First-principles data

Within r²SCAN, cubic SiC (3C, F-43m) with 6.25% of the carbon atoms replaced by nitrogen (3.0×10²¹ cm⁻³) (periodic array of neutral dopants, at the undoped r2SCAN lattice, no spin-orbit coupling) (remark: the same calculation in HSE06 missed its lab check) is found to have a computed shift in bandgap energy from the undoped to the doped crystal (host-like band edges) of 0.034 eV.

Within TASK on r2SCAN geometries, heavily indium-doped Si3Ge (P-4m2) with 12.5% germanium-site substitution (1.5×10²¹ cm⁻³) (ordered alloy, periodic array of neutral dopants, at the undoped r2SCAN lattice, no spin-orbit coupling) (remark: the same calculation in HSE06 missed its lab check) is found to have a computed shift in bandgap energy from the undoped to the doped crystal (host-like band edges) of -0.203 eV.